[Boltzmann equation in PET-MAD, on a structure that the potential relaxed and DFT didn't, with Hg's mass set to 112.4] HgCdS₂ [#122], temperature: 300, grain: 50, mass of: Hg, mass: 112.4: relative coherence contribution to the lattice thermal conductivity at 300 K (BTE, machine-learned potential, mass of one element modified) = 16.34 %, four-phonon scattering fraction for heat-carrying phonons at 300 K (BTE, MLIP, one element's mass changed) = 41.8 %, Λ50 at 300 K (phonon BTE, MLIP, mass of one element changed) = 6.7 nm, phonon BTE thermal conductivity in the a direction at 300 K from an ML potential with a modified mass for one atomic species = 0.97 W/m-K, lattice thermal conductivity along the b axis at 300 K from the Boltzmann transport equation using a machine-learning potential with the atomic mass of one element changed = 0.97 W/m-K, phonon thermal conductivity in the c direction at 300 K from the Boltzmann transport equation using a machine-learned interatomic potential, with one element's mass altered = 1.10 W/m-K